DFT results

| Compound | Symmetry | Method | Result |
|---|---|---|---|
| cubic Y4Fe7Ge6 | Im-3m, No. 229 | r2SCAN | number of electrons in occupied 4p states per Ge atom 3.2; germanium 4p band centre (filled states only, Fermi level at zero) -2.97 eV |
| Ca3NiGa3 | C2/m | r2SCAN | number of electrons in occupied 3d states per Ni atom 9.0; nickel 3d band centre (filled states only, Fermi level at zero) -1.75 eV; number of electrons in occupied 4s states per Ga atom 1.5; gallium 4s band centre (filled states only, Fermi level at zero) -6.07 eV; number of electrons in occupied 4p states per Ga atom 2.8; gallium 4p band centre (filled states only, Fermi level at zero) -1.84 eV |